Formula; Theory; Remark; ΔE_ads from the free atom (negative = exothermic) [eV]
single Rh atom adsorbed on Al(100); RPBE; "the same calculation in r2SCAN+rVV10 missed its lab check on metal adatoms; the adatom is metastable, as it's lower once it enters or rearranges the surface; the adatom is partly embedded, or the surface buckles under it"; -6.590